Calculated properties

cation–anion co-doped tetragonal ZrO2 (P42/nmc) with Sc on 6.25% of cation sites and F on 3.12% of anion sites, fully relaxed, single Zr30Sc2O62F2 SQS
functional: r2SCAN+rVV10
average AIM (Bader) charge of Sc: 2.14 e
average AIM (Bader) charge of Zr: 2.70 e
average AIM (Bader) charge of O: -1.35 e
average AIM (Bader) charge of F: -0.82 e

(Sc, Ta):Hf0.5Zr0.5O2, antipolar orthorhombic Pbca, Sc/(all cations) = 6.25%, Ta/(all cations) = 6.25%, fully relaxed, single Hf14Zr14Sc2Ta2O64 SQS
functional: r2SCAN+rVV10
average AIM (Bader) charge of Sc: 2.14 e
average AIM (Bader) charge of Hf: 2.73 e
average AIM (Bader) charge of Zr: 2.69 e
average AIM (Bader) charge of Ta: 3.04 e
average AIM (Bader) charge of O: -1.35 e